Computed values

| crystal | symmetry | system | theory | result |
|---|---|---|---|---|
| Li3CdRh2 | Cmmm, orthorhombic | - | r²SCAN | atomic volume 14 Å3/atom |
| Pd3Si2 | R-3m | -1.2% biaxial strain in the (0001) plane | r²SCAN | mean density of states in a window of roughly ±0.2 eV centred on EF 0.431 states/eV per atom; mean in-plane stress (negative in compression) -2.994 GPa |
| ordered MgHf0.5Zr1.5In3 | I4mm, tetragonal | at 1.5 GPa | r²SCAN | atomic volume 22 Å3/atom |
| Ti2ZrN3 | P4/mmm, tetragonal | - | GGA-PBEsol | compression modulus 277 GPa |